Simulation summary

At the DFT (PBEsol) level, SnAlCo [I4mm, No. 107] shows a formation energy of -0.02 eV per atom. At the PBEsol+DMFT level, ZnFe$_6$Ta [P4/mmm, No. 123] shows a largest local d moment surviving at long times in the paramagnet of 1.525 μB and a maximum instantaneous local moment of a d shell of 2.178 μB. According to r2SCAN+rVV10, stibnite Sb2S3 [Pnma] (-0.75% biaxial strain in the (100) plane) has a calculated E$_g$ (direct) of 1.529 eV. When unstrained Sb2S3 (Pnma) is measured, the smallest direct gap is 1.72 eV (single crystal, direct, optical absorption). According to HSE06+BSE, LiKSe [P4/nmm, No. 129] has an index of refraction at 589 nm (excitons included) of 2.320. According to r2SCAN meta-GGA, WFeNi6 [P4/mmm] (at 5 GPa) has a net magnetic moment μ of 0.69 μ_B/atom. At the r2SCAN meta-GGA level, Co$_2$Ca$_2$SiN [Immm, No. 71] shows a maximum distance from Si to its first-shell neighbors of 2.254 angstrom. At the r2SCAN meta-GGA level, AgAuLa$_2$Mg$_4$ [Amm2, No. 38] (biaxially strained by +2.4% in the (010) plane) shows a lattice parameter a of 8.345 angstrom, a b-axis length of 13.47 angstrom, a c-axis lattice parameter of 10.83 angstrom, a density ρ of 5.568 g/cm³, a ⟨d$_{NN}$⟩ of 2.914 angstrom and a minimum first-shell distance around Ag of 2.845 angstrom. According to DFT (PBEsol), Cd$_4$SSe$_2$Te [Amm2, No. 38] (at p = 4 GPa) has a calculated E$_g$ (direct) of 0.161 eV. According to PET-OMat-S (machine-learned potential), Al$_3$PdRh$_2$Zr$_3$ [P$\bar{6}$2m, No. 189] (remark: without LO-TO splitting) has a highest-frequency Γ mode without LO–TO splitting of 307 cm⁻¹. At the rVV10 level, NiAl$_3$Zr$_2$ [R$\bar{3}$m, No. 166] shows a calculated energy gap of 0.00 eV. According to MS-B86bl, PtTiO$_4$ [P2/m, No. 10] has a formation energy of -1.64 eV per atom. According to HSE06 hybrid DFT, Al$_4$NiTi [F222, No. 22] has an electronic density of states near the Fermi level (within about 0.2 eV) of 0.423 states/eV per atom. According to DFT (PBEsol), GaCe [Cmcm, No. 63] (biaxially strained by +1% in the (001) plane) has a calculated energy gap of 0.00 eV. According to GFN1-xTB (tight binding), Zr2Se5S [Pm] has an incompressibility of 47 GPa. At the HSE06 hybrid DFT level, theta-aluminum oxide ([100] axis strained uniaxially by +2.4%) shows a maximum distance from O to its first-shell neighbors of 1.993 angstrom and an average transverse strain of -0.646 %. At the DFT (PBEsol) level, MoV$_3$Nb$_2$ [R$\bar{3}$m, No. 166] ((0001)-plane biaxial strain: -3%, cell clamped out of plane) (remark: doubtful: the average over energy may be far from the value at the Fermi level itself, and can even change the other way) shows an electronic density of states near the Fermi level (within about 0.2 eV) of 0.744 states/eV per atom.